Calculated properties

compound, system, method, Si-Si Wiberg bond order (bond to the leaving group), intrinsic atomic orbital charge on the central Si [e], intrinsic atomic orbital charge on the leaving Si [e]
second transition structure in the aqueous cleavage of the silicon-silicon bond of SiH₂(OH)-SiH₃ (a cluster model of silicon) by NH₂O⁻, "3 further explicit waters, etchant at 1 mol/L, associative path; at this point: Si-Si breaks", ωB97M-V/SMD//B3LYP-D4, 0.23, 1.27, -0.26